Compound & Space group & Case & Functional & Calculated bandgap energy [eV] \\
\hline
ordered Sr0.2Ca0.8S & C2/m & (100) slab, 17.5 Å film & DFT-HSE06 & 2.2 \\
Cd2Pt3Si & R-3m & - & DFT-r2SCAN & 0.0 \\